First-principles data

With SevenNet-l3i5 (machine-learned potential), we obtain for Mg3Zn2Se5 (I-4m2) a formation energy of -1.02 eV per atom.